DFT results

We ran DFT-PBEsol on ordered SnSe0.5Te0.5 in Pmmn, No. 59 and found that its lowest optical-branch frequency at the BZ center (negative for an imaginary mode) is -40.17 cm^-1.